| Compound | Symmetry | Case | Method | Density of states N(E) averaged over approximately E<sub>F</sub> ± 0.2 eV [states/eV per atom] |
|---|---|---|---|---|
| monoclinic NbW<sub>4</sub> (110) surface | C2/m | slab thickness = 8.5 Å | optB88-vdW | 0.823 |